Computed values

According to HSE06, a V_As defect in the vicinity of the interface between Al2O3 and the Ga-terminated (001) surface of GaAs (1.7 Å beneath interface 1 in GaAs, upper cation-terminated (001) GaAs–Al2O3 interface) (remark: one site in one model; one charge is only metastable; the defect moves or rebonds away from this site; includes a wider rearrangement of the stack; this method missed its lab check) has an E(+3/+2) − E_V, with E_V of GaAs of -0.43 eV and an E(-1/-2) − E_V, with E_V of GaAs of 1.50 eV.